First-principles data

TiTaAl(10-10) surface (No. 194), film 15.8 angstroms in thickness; r2SCAN+rVV10; calculated electronic band gap: 0.0 eV
TaSnS4 (C2/m), sheet, 3 layers; HSE06+D3(BJ); calculated electronic band gap: 0.0 eV